formula; symmetry; theory; result
Pt₃MnSe₈; C2/m; rSCAN; "electronic density of states near the Fermi level (within about 0.4 eV) 0.220 states/eV per atom; spin polarisation in the vicinity of the Fermi level 36.74 %; largest single-site spin moment (m_max) 3.532 μB"
Nb5TaC3N3; P3m1; PBEsol; electronic density of states near the Fermi level (within about 0.4 eV) 0.500 states/eV per atom
Cd6STe5; C2/m; PBEsol; electronic density of states near the Fermi level (within about 0.4 eV) 0.370 states/eV per atom
NbZrSe₃Te; Pm; r2SCAN+rVV10; electronic density of states near the Fermi level (within about 0.4 eV) 0.491 states/eV per atom